DFT results

r²SCAN on r²SCAN+rVV10 geometries gives the adsorbed product of the step O-Hf(C5H5)(NMe2)2* + H → O-Hf(C5H5)(NMe2)* + HNMe2 (earlier: HfCp(NMe2)3 binds at O-H and loses NMe2 as HNMe2) on (101) surface of α-cristobalite SiO2 with a single-silanol density of 4.9 nm⁻² (adsorbed at a surface density of 0.61 × 10¹⁴ per cm²) (remark: the product may have lower forms) an adsorbate-induced vacuum level shift relative to the adsorbate-free surface of -0.21 eV.